[r2SCAN] Cs2PtHg in P-3m1: Pt 5d contribution to N(E_F) in states per eV per Pt atom = 0.077, Hg 5d contribution to N(E_F) in states per eV per Hg atom = 0.009
[r2SCAN+rVV10] CaMgBi₂ in I4/mmm: Ca 3d contribution to N(E_F) in states per eV per Ca atom = 0.27, Bi 6s contribution to N(E_F) in states per eV per Bi atom = 0.013, Bi 6p contribution to N(E_F) in states per eV per Bi atom = 0.30
[r2SCAN] ErIr₂Si₂ in I4/mmm: Er 5d contribution to N(E_F) in states per eV per Er atom = 0.54, Ir 5d contribution to N(E_F) in states per eV per Ir atom = 0.30, Si 3p contribution to N(E_F) in states per eV per Si atom = 0.19
[r2SCAN] GdTl₃ in Pm-3m: Gd 5d contribution to N(E_F) in states per eV per Gd atom = 0.73, Gd 4f contribution to N(E_F) in states per eV per Gd atom = 0.076, Tl 6s contribution to N(E_F) in states per eV per Tl atom = 0.071, Tl 6p contribution to N(E_F) in states per eV per Tl atom = 0.33
[r2SCAN] Y₄Fe₃IrSi₄ in P-4m2: Y 4d contribution to N(E_F) in states per eV per Y atom = 0.73, Fe 3d contribution to N(E_F) in states per eV per Fe atom = 0.78, Ir 5d contribution to N(E_F) in states per eV per Ir atom = 0.13, Si 3p contribution to N(E_F) in states per eV per Si atom = 0.17
[r2SCAN] Ca₂NiPd₂ in Immm: Ca 3d contribution to N(E_F) in states per eV per Ca atom = 0.16, Ni 3d contribution to N(E_F) in states per eV per Ni atom = 0.66, Pd 4d contribution to N(E_F) in states per eV per Pd atom = 0.15
[r2SCAN] HfFeZn₁₁ in C2/m: Hf 5d contribution to N(E_F) in states per eV per Hf atom = 0.85, Fe 3d contribution to N(E_F) in states per eV per Fe atom = 1.09, Zn 3d contribution to N(E_F) in states per eV per Zn atom = 0.008
[r2SCAN] Pt₃B in Imm2: Pt 5d contribution to N(E_F) in states per eV per Pt atom = 0.40, B 2p contribution to N(E_F) in states per eV per B atom = 0.16
[r2SCAN] MgGaAl₁₄ in Amm2: Ga 4s contribution to N(E_F) in states per eV per Ga atom = 0.10, Ga 4p contribution to N(E_F) in states per eV per Ga atom = 0.26, Al 3p contribution to N(E_F) in states per eV per Al atom = 0.25
[r2SCAN] Sr₃Zn₂Sn₃ in Cmcm: Sr 4d contribution to N(E_F) in states per eV per Sr atom = 0.086, Zn 3d contribution to N(E_F) in states per eV per Zn atom = 0.002, Sn 5s contribution to N(E_F) in states per eV per Sn atom = 0.011, Sn 5p contribution to N(E_F) in states per eV per Sn atom = 0.068
[r2SCAN] Ca₂Pd₆SiB in R-3m: Ca 3d contribution to N(E_F) in states per eV per Ca atom = 0.19, Pd 4d contribution to N(E_F) in states per eV per Pd atom = 0.17, Si 3p contribution to N(E_F) in states per eV per Si atom = 0.57, B 2p contribution to N(E_F) in states per eV per B atom = 0.56
[r2SCAN] chromium tetraphosphide in Cc: Cr 3d contribution to N(E_F) in states per eV per Cr atom = 0.78, P 3p contribution to N(E_F) in states per eV per P atom = 0.083
[r2SCAN] Ti₂Cu₂AuZn₂ in R-3m: Ti 3d contribution to N(E_F) in states per eV per Ti atom = 0.77, Cu 3d contribution to N(E_F) in states per eV per Cu atom = 0.094, Au 5d contribution to N(E_F) in states per eV per Au atom = 0.087, Zn 3d contribution to N(E_F) in states per eV per Zn atom = 0.007
[r2SCAN] Cu3Zn2 in Fdd2: Cu 3d contribution to N(E_F) in states per eV per Cu atom = 0.062, Zn 3d contribution to N(E_F) in states per eV per Zn atom = 0.006
[r2SCAN] MgCo₄B₄ in Cmme: Co 3d contribution to N(E_F) in states per eV per Co atom = 0.63, B 2p contribution to N(E_F) in states per eV per B atom = 0.081
[r2SCAN] MgZnAl₃ in P2₁/m: Zn 3d contribution to N(E_F) in states per eV per Zn atom = 0.013, Al 3p contribution to N(E_F) in states per eV per Al atom = 0.31